Computed values

* Cr2 Si2 Tb1 [I4/mmm]: DFT (r2SCAN) average Bader charge of Tb 1.55 e, average Bader charge of Cr 0.44 e, average Bader charge of Si -1.22 e
* Ce1 Eu1 N2 [R-3m]: DFT (r2SCAN) average Bader charge of Ce 1.92 e, average Bader charge of Eu 1.50 e, average Bader charge of N -1.71 e
* Hf3 Ir2 Rh1 [P4/mmm]: DFT (r2SCAN) average Bader charge of Hf 1.71 e, average Bader charge of Rh -1.49 e, average Bader charge of Ir -1.81 e
* Ga4 Sc1 Y1 [F-43m]: DFT (r2SCAN) average Bader charge of Y 1.42 e, average Bader charge of Sc 1.35 e, average Bader charge of Ga -0.69 e
* La8 P4 Se3 [C2/m]: r2SCAN+rVV10 average Bader charge of La 1.51 e, average Bader charge of P -1.85 e, average Bader charge of Se -1.47 e
* Br5 Cs1 Cu1 Y1 [C2/c]: r2SCAN+rVV10 average Bader charge of Cs 0.85 e, average Bader charge of Y 2.08 e, average Bader charge of Cu 0.57 e, average Bader charge of Br -0.70 e
* Sr2YScSe4 [P2/m]: r2SCAN+rVV10 average Bader charge of Sr 1.40 e, average Bader charge of Y 1.79 e, average Bader charge of Sc 1.63 e, average Bader charge of Se -1.56 e
* Fr3TlAs [Cmcm]: r2SCAN+rVV10 average Bader charge of Fr 0.57 e, average Bader charge of Tl -0.29 e, average Bader charge of As -1.42 e
* Ag1 La5 Rh2 [I4/mcm]: DFT (r2SCAN) average Bader charge of La 1.05 e, average Bader charge of Rh -1.80 e, average Bader charge of Ag -1.63 e
* CaPt5Ga2 [Immm]: DFT (r2SCAN) average Bader charge of Ca 1.48 e, average Bader charge of Pt -0.59 e, average Bader charge of Ga 0.74 e
* F8 O1 W2 [P2/c]: r2SCAN+U+rVV10 average Bader charge of W 3.08 e, average Bader charge of O -1.03 e, average Bader charge of F -0.64 e
* Ba1 In1 Sn6 [Amm2]: DFT (r2SCAN) average Bader charge of Ba 1.21 e, average Bader charge of In 0.03 e, average Bader charge of Sn -0.21 e
* RaSrGdBiO6 [C2/c]: DFT (r2SCAN) average Bader charge of Ra 1.61 e, average Bader charge of Sr 1.65 e, average Bader charge of Gd 2.13 e, average Bader charge of Bi 2.58 e, average Bader charge of O -1.33 e
* Mg1 Y2 Zn16 [R3m]: DFT (r2SCAN) average Bader charge of Y 1.61 e, average Bader charge of Mg 1.53 e, average Bader charge of Zn -0.30 e
* Co2PdSe4 [C2/m]: DFT (r2SCAN) average Bader charge of Co 0.57 e, average Bader charge of Pd 0.25 e, average Bader charge of Se -0.35 e
* In1 Nb1 S2 [P-6m2]: DFT (r2SCAN) average Bader charge of In 0.40 e, average Bader charge of Nb 1.58 e, average Bader charge of S -0.99 e
* TlInZrBr6 [P-31c]: r2SCAN+rVV10 average Bader charge of Tl 0.73 e, average Bader charge of In 0.79 e, average Bader charge of Zr 2.25 e, average Bader charge of Br -0.63 e
* Ba1 Sn2 Yb1 Zn2 [P-3m1]: DFT (r2SCAN) average Bader charge of Ba 1.24 e, average Bader charge of Yb 1.33 e, average Bader charge of Zn -0.26 e, average Bader charge of Sn -1.03 e
* K2Pt(NO2)4Cl2 [P21/c]: DFT (r2SCAN) average Bader charge of K 0.91 e, average Bader charge of Pt 1.17 e, average Bader charge of N 0.51 e, average Bader charge of Cl -0.47 e, average Bader charge of O -0.51 e
* ordered Mg2.5Zn0.5Ag2 [P4/mmm]: DFT (r2SCAN) average Bader charge of Mg 1.55 e, average Bader charge of Ag -1.57 e, average Bader charge of Zn -1.48 e
* disodium cyanamide (Na2CN2) [C2/m]: DFT (r2SCAN) average Bader charge of Na 0.87 e, average Bader charge of C 1.60 e, average Bader charge of N -1.67 e
* KNaIrF6 [P312]: DFT (r2SCAN) average Bader charge of K 0.92 e, average Bader charge of Na 0.91 e, average Bader charge of Ir 2.16 e, average Bader charge of F -0.67 e
* Fe4 In1 Sb12 [Im-3]: DFT (r2SCAN) average Bader charge of Fe 0.08 e, average Bader charge of In 0.45 e, average Bader charge of Sb -0.06 e
* C16H4N2S2F6 [P-1]: r2SCAN+rVV10 average Bader charge of C 0.34 e, average Bader charge of H 0.14 e, average Bader charge of N -1.25 e, average Bader charge of S 0.33 e, average Bader charge of F -0.68 e
* TlCaCrF6 [Imma]: r2SCAN+U average Bader charge of Tl 0.91 e, average Bader charge of Ca 1.70 e, average Bader charge of Cr 2.05 e, average Bader charge of F -0.78 e
* Mn1 Pd9 Pt2 [P4/mmm]: DFT (r2SCAN) average Bader charge of Mn 0.97 e, average Bader charge of Pd -0.06 e, average Bader charge of Pt -0.23 e
* Bi1 In2 Mg9 [P4/mmm]: DFT (r2SCAN) average Bader charge of Mg 1.09 e, average Bader charge of In -3.59 e, average Bader charge of Bi -2.62 e
* Cu1 Ir1 La2 [P4/mmm]: DFT (r2SCAN) average Bader charge of La 1.35 e, average Bader charge of Ir -1.67 e, average Bader charge of Cu -1.03 e
* Cl4 I2 K2 Te1 [I4/m]: r2SCAN+rVV10 average Bader charge of K 0.87 e, average Bader charge of Te 1.54 e, average Bader charge of I -0.41 e, average Bader charge of Cl -0.62 e
* C2 Sn1 Ti4 Zn1 [P-6m2]: DFT (r2SCAN) average Bader charge of Ti 1.49 e, average Bader charge of Zn -0.90 e, average Bader charge of Sn -0.87 e, average Bader charge of C -2.10 e
* F6 Mg1 Sr1 V1 [P-31c]: r2SCAN+U average Bader charge of Sr 1.75 e, average Bader charge of Mg 1.79 e, average Bader charge of V 1.61 e, average Bader charge of F -0.86 e
* Ba3 Ge1 O1 [Imma]: r2SCAN+rVV10 average Bader charge of Ba 1.21 e, average Bader charge of Ge -2.14 e, average Bader charge of O -1.49 e